Simulation summary

Task: estimate the r²SCAN, of the electrons alone, at long wavelengths result for Ho₂TeS₂ [Immm, No. 71].
Answer: refractive index 2.492 and optical birefringence 0.317

Q: What does r²SCAN, of the electrons alone, at long wavelengths give for ZnIn2GeO6 [R3]?
A: The refractive index is 2.076 and the optical birefringence is 0.054.

Q: What does r²SCAN, of the electrons alone, at long wavelengths give for Ba₃Sc₄O₉ [R-3m, No. 166]?
A: The refractive index is 2.081 and the optical birefringence is 0.059.

Task: estimate the r²SCAN, of the electrons alone, at long wavelengths result for La2W2O9 [P-1].
Answer: refractive index 2.131 and optical birefringence 0.173

Experimentally, InP (F-43m) has a refractive index of 3.37.
Task: estimate the HSE06+D3, of the electrons alone, at long wavelengths result for wurtzite InP.
Answer: refractive index 2.938 and optical birefringence 0.043

Q: What does r²SCAN, of the electrons alone, at long wavelengths give for tetragonal double perovskite Sr₂GaSbO₆?
A: The refractive index is 1.996 and the optical birefringence is 0.007.

Task: estimate the HSE06, on the structure from r²SCAN+U, of the electrons alone, at long wavelengths result for Mg₃NiO₄ [Pm-3m, No. 221].
Answer: refractive index 1.882 and optical birefringence 0.000

Task: estimate the HSE06, on the structure from r²SCAN+U, of the electrons alone, at long wavelengths result for NiAsO3 [P-31m].
Answer: refractive index 1.972 and optical birefringence 0.152